Simulation summary

cyclo[CH(O)CHCHCHCH]_ads → Cp_ads + O_ads on the (111) facet of Mo was studied in r²SCAN+rVV10//rev-vdW-DF2 (remark: not checked against measurements), where its ΔE of reaction with adsorbates at infinite separation equals -1.45 eV.
Pd substituting for W in free-standing monolayer 2H-WS₂ was studied in r²SCAN+rVV10 (remark: such values missed their lab check), where its trap level E_t − E_v (1+/0) equals 0.32 eV, its trap depth E_c − E_t (1+/0) equals 1.66 eV, its absolute (+1/0) transition level (vacuum level = 0) equals -5.64 eV, its trap level E_t − E_v (0/1−) equals 1.43 eV, its trap depth E_c − E_t (0/1−) equals 0.54 eV and its absolute (0/-1) transition level (vacuum level = 0) equals -4.52 eV.
baddeleyite-type (P21/c) ZrO₂ with Ge substituting 6.25% of the cations and uncompensated vacancies on 1.56% of the O sites (stress-free, one quasi-random Zr30Ge2O63 cell) was studied in r²SCAN+rVV10 (remark: not checked against measurements), where its one third of the trace of the static dielectric tensor at fixed strain equals 19.5, its ε_∞ (mean) equals 4.90, its smallest principal static relative permittivity, strain-clamped equals 16.5, its intermediate principal value of the clamped static dielectric tensor equals 20.0 and its largest eigenvalue of the static dielectric tensor at fixed strain equals 21.9.
wurtzite GaN co-doped with Ca (16.7% of cation sites) and Sn (16.7% of cation sites) (stress-free, one quasi-random Ga32Ca8Sn8N48 cell, single domain) was studied in DFT-HSE06 (remark: not checked against measurements), where its elastic modulus C11 equals 262 GPa, its elastic modulus C12 equals 114 GPa, its elastic modulus C13 equals 96 GPa, its elastic modulus C33 equals 257 GPa and its elastic modulus C44 equals 71 GPa.